Computed values

AM05 predicts that the (010) surface of NbWAl6 (C2/m) (5.8 Å film) has a vacuum work function of 4.1 eV.
r²SCAN+D3(BJ)-ATM predicts that the (010) surface of MgCdSeTe (Cc) (8.8 Å film) has a theoretical band gap of 2.5 eV.